Simulation summary

We ran harmonic transition-state theory on optB88-vdW//rev-vdW-DF2 on the elementary step CHC(O)O* + O* → CC(O)O* + OH* on Mo(110) (remark: the same calculation in rev-vdW-DF2 missed its lab check on barriers) and found that its log10 of the forward rate constant in s⁻¹ at 200 °C, per site at unit coverages is -2.4, its log10 of the forward rate constant in s⁻¹ at 300 °C, per site at unit coverages is 0.2, its log10 of the forward rate constant in s⁻¹ at 400 °C, per site at unit coverages is 2.0 and its log10 of the backward rate constant in site⁻¹ s⁻¹ at 300 °C and unit coverages is 8.8.
We ran harmonic transition-state theory on rev-vdW-DF2 on the Langmuir–Hinshelwood step Al(CH<sub>3</sub>)<sub>3</sub>Cl* + WCl<sub>5</sub>* → Al(CH<sub>3</sub>)<sub>2</sub>Cl* + W(CH<sub>3</sub>)Cl<sub>5</sub>* on W(110) (remark: this method missed its lab check on barriers; a bond is so stretched that an adsorbate may be little more than its pieces; the path may not begin at the reactant's pose; only an estimate, as no saddle converged) and found that its log10 of the forward rate constant in s⁻¹ at 200 °C, per site at unit coverages is -19.0, its log10 of the forward rate constant in s⁻¹ at 300 °C, per site at unit coverages is -13.2 and its log10 of the forward rate constant in s⁻¹ at 400 °C, per site at unit coverages is -9.2.
We ran harmonic transition-state theory on optB88-vdW//rev-vdW-DF2 on Hf(NH<sub>2</sub>)I(ads) → Hf(NH)I(ads) + H(ads) on HfN(100) with mixed Hf/N termination (remark: the same calculation in rev-vdW-DF2 missed its lab check on barriers; the program warned about an electronic state; the barrier may be too low, as DFT didn't follow the whole path) and found that its lg(k<sub>fwd</sub>/s⁻¹) at 200 °C is 5.8, its lg(k<sub>fwd</sub>/s⁻¹) at 300 °C is 7.1, its lg(k<sub>fwd</sub>/s⁻¹) at 400 °C is 8.0 and its log10 of the backward rate constant in site⁻¹ s⁻¹ at 300 °C and unit coverages is 1.5.
When the bimolecular surface reaction of RhCl(PF3)2 and AlH3 adsorbates to Rh(PF3)2 and AlH3Cl adsorbates on the (111) face of rhodium is calculated with harmonic transition-state theory on optB88-vdW//rev-vdW-DF2 (remark: the same calculation in rev-vdW-DF2 missed its lab check on barriers), the log10 of the forward rate constant in s⁻¹ at 200 °C, per site at unit coverages is 8.9, the log10 of the forward rate constant in s⁻¹ at 300 °C, per site at unit coverages is 9.5, the log10 of the forward rate constant in s⁻¹ at 400 °C, per site at unit coverages is 10.0 and the log10 of the backward rate constant in site⁻¹ s⁻¹ at 300 °C and unit coverages is 3.0.
We ran harmonic transition-state theory on optB88-vdW//rev-vdW-DF2 on the splitting of adsorbed SiH<sub>2</sub>N(C(CH<sub>3</sub>)(NCH<sub>3</sub>))(CH<sub>3</sub>) into surface-bound SiH<sub>2</sub> and N,N'-dimethylacetamidinate fragments on the (111) face of copper (Me-amd: N,N'-dimethylacetamidinate) (remark: the same calculation in rev-vdW-DF2 missed its lab check on barriers) and found that its lg(k<sub>fwd</sub>/s⁻¹) at 200 °C is 4.0, its lg(k<sub>fwd</sub>/s⁻¹) at 300 °C is 5.5, its lg(k<sub>fwd</sub>/s⁻¹) at 400 °C is 6.5 and its log10 of the backward rate constant in site⁻¹ s⁻¹ at 300 °C and unit coverages is 10.6.
We ran harmonic transition-state theory on optB88-vdW//rev-vdW-DF2 on the reaction AlH3F* + TiF3* → TiHF3* + AlH2F* on Al-terminated Al3Ti(110) (remark: the same calculation in rev-vdW-DF2 missed its lab check on barriers) and found that its log10 of the forward rate constant in s⁻¹ at 200 °C, per site at unit coverages is 9.7, its log10 of the forward rate constant in s⁻¹ at 300 °C, per site at unit coverages is 10.2, its log10 of the forward rate constant in s⁻¹ at 400 °C, per site at unit coverages is 10.6 and its log10 of the backward rate constant in site⁻¹ s⁻¹ at 300 °C and unit coverages is 5.1.
We ran harmonic transition-state theory on r²SCAN+rVV10//rev-vdW-DF2 on CH<sub>2</sub>NHC(ads) → CHNHC(ads) + H(ads) on the Ru(10-11) surface (remark: the same calculation in rev-vdW-DF2 missed its lab check on barriers) and found that its lg(k<sub>fwd</sub>/s⁻¹) at 200 °C is 10.7, its lg(k<sub>fwd</sub>/s⁻¹) at 300 °C is 11.1, its lg(k<sub>fwd</sub>/s⁻¹) at 400 °C is 11.4 and its log10 of the backward rate constant in site⁻¹ s⁻¹ at 300 °C and unit coverages is 6.7.
When the reaction AlH3(N(CH3)3)* → AlH2(N(CH3)3)* + H* on Al/Ni-terminated NiAl(110) precovered with 4.3 CO per nm² (0.94 nm² cell) is calculated with harmonic transition-state theory on rev-vdW-DF2 (remark: this method missed its lab check on clean surfaces' barriers; may be too fast, as any rise to the separated fragments isn't counted), the lg(k<sub>fwd</sub>/s⁻¹) at 200 °C is 12.0, the lg(k<sub>fwd</sub>/s⁻¹) at 300 °C is 12.2, the lg(k<sub>fwd</sub>/s⁻¹) at 400 °C is 12.3 and the log₁₀ of the reaction probability per gas-surface collision at 300 °C, without blocking by the layer is 0.0.
We ran harmonic transition-state theory on optB88-vdW//rev-vdW-DF2 on Al(CH<sub>3</sub>)Br(ads) → Al(CH<sub>3</sub>)(ads) + Br(ads) on Al<sub>3</sub>Sc(111) with mixed Al/Sc termination (remark: the same calculation in rev-vdW-DF2 missed its lab check on barriers) and found that its lg(k<sub>fwd</sub>/s⁻¹) at 200 °C is 10.9, its lg(k<sub>fwd</sub>/s⁻¹) at 300 °C is 11.2, its lg(k<sub>fwd</sub>/s⁻¹) at 400 °C is 11.4 and its log10 of the backward rate constant in site⁻¹ s⁻¹ at 300 °C and unit coverages is 10.7.
We ran harmonic transition-state theory on r²SCAN+rVV10//rev-vdW-DF2 on the reaction Ti(CH3CH(CH3)O)3* → Ti(CH3CH(CH3)O)2* + CH3CH(CH3)O* on Si-terminated C49-TiSi2(021) (axes a < c < b) (remark: the same calculation in rev-vdW-DF2 missed its lab check on barriers) and found that its lg(k<sub>fwd</sub>/s⁻¹) at 200 °C is 7.3, its lg(k<sub>fwd</sub>/s⁻¹) at 300 °C is 8.2 and its lg(k<sub>fwd</sub>/s⁻¹) at 400 °C is 8.9.
We ran harmonic transition-state theory on r²SCAN+rVV10//rev-vdW-DF2 on the elementary step CHCHCHCHCHO* + O* → CHCHCHCCHO* + OH* on Ir(111) (remark: the same calculation in rev-vdW-DF2 missed its lab check on barriers) and found that its log10 of the forward rate constant in s⁻¹ at 200 °C, per site at unit coverages is 0.9, its log10 of the forward rate constant in s⁻¹ at 300 °C, per site at unit coverages is 3.2, its log10 of the forward rate constant in s⁻¹ at 400 °C, per site at unit coverages is 4.7 and its log10 of the backward rate constant in site⁻¹ s⁻¹ at 300 °C and unit coverages is 2.6.
We ran harmonic transition-state theory on rev-vdW-DF2 on the reaction CHCNCH* → CHNCC* + H* on Al/Co-terminated CoAl(110) (remark: this method missed its lab check on barriers) and found that its lg(k<sub>fwd</sub>/s⁻¹) at 200 °C is 2.8, its lg(k<sub>fwd</sub>/s⁻¹) at 300 °C is 4.7, its lg(k<sub>fwd</sub>/s⁻¹) at 400 °C is 6.0 and its log10 of the backward rate constant in site⁻¹ s⁻¹ at 300 °C and unit coverages is 5.9.
When the reaction Ta(HN(CH3)2)(N(CH3)2)3(NH)* → Ta(N(CH3)2)3(NH)* + HN(CH3)2* on N-terminated ε-TaN(10-11) is calculated with harmonic transition-state theory on rev-vdW-DF2 (remark: this method missed its lab check on barriers), the lg(k<sub>fwd</sub>/s⁻¹) at 200 °C is 9.4, the lg(k<sub>fwd</sub>/s⁻¹) at 300 °C is 10.0, the lg(k<sub>fwd</sub>/s⁻¹) at 400 °C is 10.5 and the log10 of the backward rate constant in site⁻¹ s⁻¹ at 300 °C and unit coverages is -11.0.
We ran harmonic transition-state theory on r²SCAN+rVV10//rev-vdW-DF2 on the reaction Cu(acac)2* → Cu(acac)* + acac* on Al-terminated θ-CuAl2(001) precovered with 21.9 Cu per nm² (1.83 nm² cell, acac: acetylacetonate) (remark: the same calculation in rev-vdW-DF2 missed its lab check on clean surfaces' barriers; the surface itself rearranges; the layer rearranges into a lower form than its reference; an adsorbed state may be short-lived; it may split as it lands; the barrier may be far too high, as the path may not begin at the reactant's lowest pose; counts from the reactant's rearranged layer; the layer is metastable; may be too fast, as any rise to the separated fragments isn't counted) and found that its lg(k<sub>fwd</sub>/s⁻¹) at 200 °C is 6.6, its lg(k<sub>fwd</sub>/s⁻¹) at 300 °C is 7.8 and its lg(k<sub>fwd</sub>/s⁻¹) at 400 °C is 8.7.
We ran harmonic transition-state theory on rev-vdW-DF2 on the reaction Ti(NH)Cl* → TiNCl* + H* on N/Ti-terminated TiN(100) (remark: this method missed its lab check on barriers; the barrier may be too low, as DFT didn't follow the whole path) and found that its lg(k<sub>fwd</sub>/s⁻¹) at 200 °C is 3.3, its lg(k<sub>fwd</sub>/s⁻¹) at 300 °C is 4.9, its lg(k<sub>fwd</sub>/s⁻¹) at 400 °C is 6.1 and its log10 of the backward rate constant in site⁻¹ s⁻¹ at 300 °C and unit coverages is 12.9.
When the elementary step SiI<sub>2</sub>N(C(CH<sub>3</sub>)(NCH(CH<sub>3</sub>)<sub>2</sub>))(CH(CH<sub>3</sub>)<sub>2</sub>)* → SiIN(C(CH<sub>3</sub>)(NCH(CH<sub>3</sub>)<sub>2</sub>))(CH(CH<sub>3</sub>)<sub>2</sub>)* + I* over NiSi<sub>2</sub>(111) with Si termination is calculated with harmonic transition-state theory on r²SCAN+rVV10//rev-vdW-DF2 (remark: the same calculation in rev-vdW-DF2 missed its lab check on barriers), the lg(k<sub>fwd</sub>/s⁻¹) at 200 °C is 8.2, the lg(k<sub>fwd</sub>/s⁻¹) at 300 °C is 9.0, the lg(k<sub>fwd</sub>/s⁻¹) at 400 °C is 9.5 and the log10 of the backward rate constant in site⁻¹ s⁻¹ at 300 °C and unit coverages is 3.5.
When the reaction CH3CCHCH* → CH2CCHCH* + H* on Si-terminated PtSi(011) (axes b < a < c) is calculated with harmonic transition-state theory on rev-vdW-DF2 (remark: this method missed its lab check on barriers), the lg(k<sub>fwd</sub>/s⁻¹) at 200 °C is 1.9, the lg(k<sub>fwd</sub>/s⁻¹) at 300 °C is 3.8, the lg(k<sub>fwd</sub>/s⁻¹) at 400 °C is 5.1 and the log10 of the backward rate constant in site⁻¹ s⁻¹ at 300 °C and unit coverages is 1.9.
When the reaction Sc(acac)2* + H* → Sc(acac)* + Hacac* on Sc/Si-terminated ScSi(010) (axes c < a < b) (Hacac: acetylacetone (enol), acac: acetylacetonate) is calculated with harmonic transition-state theory on optB88-vdW//rev-vdW-DF2 (remark: the same calculation in rev-vdW-DF2 missed its lab check on barriers; the program warned about an electronic state; the saddle is only one stage's, and another may be higher; DFT didn't follow the whole path), the log10 of the forward rate constant in s⁻¹ at 200 °C, per site at unit coverages is -20.0, the log10 of the forward rate constant in s⁻¹ at 300 °C, per site at unit coverages is -14.2, the log10 of the forward rate constant in s⁻¹ at 400 °C, per site at unit coverages is -10.0 and the log10 of the backward rate constant in site⁻¹ s⁻¹ at 300 °C and unit coverages is 10.9.
We ran harmonic transition-state theory on optB88-vdW//rev-vdW-DF2 on the reaction SiClI* → SiI* + Cl* on Si-terminated ZrSi2(021) (axes c < a < b) (remark: the same calculation in rev-vdW-DF2 missed its lab check on barriers; the saddle is mainly another motion than the bond's breaking) and found that its lg(k<sub>fwd</sub>/s⁻¹) at 200 °C is 9.6, its lg(k<sub>fwd</sub>/s⁻¹) at 300 °C is 10.1, its lg(k<sub>fwd</sub>/s⁻¹) at 400 °C is 10.4 and its log10 of the backward rate constant in site⁻¹ s⁻¹ at 300 °C and unit coverages is 3.4.
When the reaction AlH2(Cp)* → AlH(Cp)* + H* on Al-terminated RuAl(100) is calculated with harmonic transition-state theory on optB88-vdW//rev-vdW-DF2 (remark: the same calculation in rev-vdW-DF2 missed its lab check on barriers; the saddle has no imaginary mode on a rigid slab), the lg(k<sub>fwd</sub>/s⁻¹) at 200 °C is 3.1, the lg(k<sub>fwd</sub>/s⁻¹) at 300 °C is 4.9, the lg(k<sub>fwd</sub>/s⁻¹) at 400 °C is 6.1, the log10 of the backward rate constant in site⁻¹ s⁻¹ at 300 °C and unit coverages is 10.8 and the log10 of the probability of reaction per surface impingement from the gas at 300 °C is 0.0.
We ran harmonic transition-state theory on r²SCAN+rVV10//rev-vdW-DF2 on the reaction Mo((CH3)3CN)2(N(CH3)2)2(NH2)* → Mo((CH3)3CN)2(N(CH3)2)2* + NH2* on Mo/N-terminated β-Mo2N(001) (remark: the same calculation in rev-vdW-DF2 missed its lab check on barriers) and found that its lg(k<sub>fwd</sub>/s⁻¹) at 200 °C is 9.0, its lg(k<sub>fwd</sub>/s⁻¹) at 300 °C is 9.8, its lg(k<sub>fwd</sub>/s⁻¹) at 400 °C is 10.4 and its log10 of the backward rate constant in site⁻¹ s⁻¹ at 300 °C and unit coverages is -0.5.
When the reaction (Cp)* → cyclo[CCHCHCHCH]* + H* on Si-terminated CoSi2(111) precovered with 16.1 Si per nm² (1.12 nm² cell) is calculated with harmonic transition-state theory on RPBE//rev-vdW-DF2 (remark: the barrier may be too high, as the path starts above the reactants' lowest state), the lg(k<sub>fwd</sub>/s⁻¹) at 200 °C is 0.8, the lg(k<sub>fwd</sub>/s⁻¹) at 300 °C is 3.1, the lg(k<sub>fwd</sub>/s⁻¹) at 400 °C is 4.8 and the log10 of the backward rate constant in site⁻¹ s⁻¹ at 300 °C and unit coverages is 3.3.
We ran harmonic transition-state theory on rev-vdW-DF2 on the reaction Rh(CH2CHCH2)* → Rh(CH2CHCH)* + H* on Al/Rh-terminated RhAl(110) (remark: this method missed its lab check on barriers) and found that its lg(k<sub>fwd</sub>/s⁻¹) at 200 °C is 6.4, its lg(k<sub>fwd</sub>/s⁻¹) at 300 °C is 7.5, its lg(k<sub>fwd</sub>/s⁻¹) at 400 °C is 8.2 and its log10 of the backward rate constant in site⁻¹ s⁻¹ at 300 °C and unit coverages is 7.8.
When SiH<sub>2</sub>I* → SiHI* + H* on the Si-terminated Mo<sub>3</sub>Si(110) surface is calculated with harmonic transition-state theory on r²SCAN+rVV10//rev-vdW-DF2 (remark: the same calculation in rev-vdW-DF2 missed its lab check on barriers), the lg(k<sub>fwd</sub>/s⁻¹) at 200 °C is 11.8, the lg(k<sub>fwd</sub>/s⁻¹) at 300 °C is 12.0, the lg(k<sub>fwd</sub>/s⁻¹) at 400 °C is 12.1 and the log10 of the backward rate constant in site⁻¹ s⁻¹ at 300 °C and unit coverages is 11.4.
When the reaction CO* → C* + O* on Al/Ir-terminated IrAl(110) is calculated with harmonic transition-state theory on r²SCAN+rVV10//rev-vdW-DF2 (remark: the same calculation in rev-vdW-DF2 missed its lab check on barriers), the lg(k<sub>fwd</sub>/s⁻¹) at 200 °C is -19.1, the lg(k<sub>fwd</sub>/s⁻¹) at 300 °C is -13.7, the lg(k<sub>fwd</sub>/s⁻¹) at 400 °C is -9.8, the log10 of the backward rate constant in site⁻¹ s⁻¹ at 300 °C and unit coverages is 0.5 and the log10 of the probability of reaction per surface impingement from the gas at 300 °C is -8.9.
When SiHBr(a) → SiH(a) + Br(a) on the Si-terminated (112) face of the tetragonal polymorph of WSi<sub>2</sub> is calculated with harmonic transition-state theory on rev-vdW-DF2 (remark: this method missed its lab check on barriers; the surface itself rearranges), the lg(k<sub>fwd</sub>/s⁻¹) at 200 °C is 11.0, the lg(k<sub>fwd</sub>/s⁻¹) at 300 °C is 11.2 and the lg(k<sub>fwd</sub>/s⁻¹) at 400 °C is 11.4.